DFT results

When an O atom (bonded to 2 In and 1 Ga; 2.91 Å from the defect) at interstitial H (charge +1; as a hydroxyl; nearest metals Zn at 2.2 Å, In at 2.4 Å, In at 2.6 Å, Ga at 2.6 Å and In at 2.9 Å) in a-InGaZnO (In:Ga:Zn = 3:1:1) is calculated with LAK on r²SCAN geometries (remark: such values missed their lab check; a learned potential made the glass), the C_Q (e²qQ/h) of ¹⁷O is 3.46 MHz.
We ran LAK on r²SCAN geometries on an O atom (neighbours Ga at 1.83 Å (which has 4 O), Ga at 1.95 Å (5 O), In at 2.08 Å (6 O); 2.68 Å from the defect) at an O vacancy holding two H (charge 0; as two H on metals; the missing O was bonded to 1 In and 2 Ga; nearest metals Ga at 1.9 Å, Ga at 2.0 Å, In at 2.5 Å, In at 3.1 Å and In at 3.3 Å) in non-crystalline In-Ga oxide of metal composition In:Ga = 2:1 (remark: such values missed their lab check; a learned potential made the glass) and found that its C_Q (e²qQ/h) of ¹⁷O is 5.25 MHz and its electric field gradient asymmetry parameter is 0.16.
We ran LAK on r²SCAN geometries on an O atom (bonded to 4 In; 2.81 Å from the defect) at interstitial H (charge -1; as H on metal; nearest metals In at 1.8 Å, In at 2.1 Å, In at 2.8 Å, In at 2.9 Å and In at 3.5 Å) in non-crystalline In-Ga oxide of metal composition In:Ga = 3:1 (remark: such values missed their lab check; a learned potential made the glass; usually not the lowest form at this charge; the sign means little, as η is near 1) and found that its C_Q (e²qQ/h) of ¹⁷O is 2.34 MHz.
We ran r2SCAN on an O atom (bonded to 3 In; 3.18 Å from the defect) at interstitial H (charge -1; as H on metal; nearest metals Zn at 1.7 Å, In at 1.8 Å, Ga at 2.8 Å, In at 3.3 Å and In at 3.4 Å) in a-InGaZnO (In:Ga:Zn = 4:1:1) (remark: such values missed their lab check; a learned potential made the glass; usually not the lowest form at this charge) and found that its C_Q (e²qQ/h) of ¹⁷O is 5.48 MHz and its electric field gradient asymmetry parameter is 0.77.
We ran r2SCAN on an O atom (bonded to 1 In and 2 Ga at 1.84 to 2.15 Å) in amorphous In-Ga-Zn oxide (In:Ga:Zn = 1:4:1) (defect-free, quenched sample 8) (remark: such values missed their lab check; a learned potential made the glass) and found that its C_Q (e²qQ/h) of ¹⁷O is 6.36 MHz and its electric field gradient asymmetry parameter is 0.51.
When an O atom (bonded to 2 Ga and 1 Zn; 2.63 Å from the defect) (the lower in coupling of 2 such) at an O vacancy with one H 3.7 Å away (charge -1; as H on metal; the missing O was bonded to 2 Ga and 1 Zn; the metals nearest to the vacant site are Zn at 1.4 Å, In at 1.9 Å, Zn at 2.3 Å, Ga at 3.0 Å and Zn at 3.3 Å) in a-InGaZnO (In:Ga:Zn = 1:1:2) is calculated with LAK on r²SCAN geometries (remark: such values missed their lab check; a learned potential made the glass; metals trap two of the electrons, and in HSE06 such forms are almost never as stable as charge +1), the C_Q (e²qQ/h) of ¹⁷O is 4.45 MHz.
When an O atom (bonded to 3 In; to 3 In and 1 Zn without the defect; 2.75 Å from the defect) at an O vacancy holding one H (charge -1; as H on metal; the missing O was bonded to 3 In; nearest metals In at 1.7 Å, In at 2.3 Å, In at 2.5 Å, In at 3.0 Å and In at 3.0 Å) in non-crystalline In-Zn oxide of metal composition In:Zn = 2:1 is calculated with HSE06 on r²SCAN geometries (remark: such values missed their lab check; a learned potential made the glass; the structure isn't a minimum in HSE06; it may ionize in a larger cell; metals trap two of the electrons, and in HSE06 such forms are almost never as stable as charge +1), the C_Q (e²qQ/h) of ¹⁷O is 4.37 MHz.
When an O atom (bonded to 3 Ga; 3.99 Å from the defect) at interstitial H (charge -1; as H on metal; nearest metals Ga at 1.5 Å, Ga at 2.5 Å, Ga at 2.8 Å, Ga at 3.2 Å and Ga at 3.4 Å) in amorphous Ga2O3 is calculated with r2SCAN (remark: such values missed their lab check; a learned potential made the glass; usually not the lowest form at this charge), the C_Q (e²qQ/h) of ¹⁷O is 5.89 MHz and the electric field gradient asymmetry parameter is 0.48.